Simulation summary

Compound & Symmetry & System & Theory & Remark & Surface energy [J/m2] \\
\hline
Ta2V & I4/mmm & (110) surface, 6.7 Å film & DFT-PBE & doubtful: it includes the strain energy of another functional's geometry & 2.37 \\
RuPdGe2 & P21 & (100) surface, 4.8 Å film & SevenNet-0 (machine-learned potential) & - & 0.73 \\
BaSrZn2O2S2 & Amm2 & (010) surface, 5.8 Å film & DFT-r2SCAN & - & 0.82 \\
IGZO (11-20) & R3m, no. 160 & film thickness 8.4 Å & DFT-r2SCAN & - & 1.25 \\